First-principles data

Calculations on Ge_Al in NbCo4Al (space group F-43m, No. 216) (1-in-4 replacement) with r2SCAN yield a density of states within about 0.4 eV of the Fermi level of 0.955 states/eV per atom, a spin polarisation near the Fermi level of -54.82 %, a net spin moment of the cell of 23.01 μB and a largest spin moment on one atom of 1.665 μB.
With HSE06, we obtain for Tl4InBr5(100) (space group I4/m, No. 87) (film thickness 15.5 Å) a surface energy of 0.08 J/m2.
With HSE06, we obtain for Sc3InN4 (space group I4/mmm, No. 139) a calculated band gap of 1.62 eV.
Calculations on TiWMoAl(110) (space group F-43m, No. 216) (film thickness 8.8 Å) with SOGGA (remark: doubtful: it includes the strain energy of another functional's geometry) yield a surface energy of 2.47 J/m2.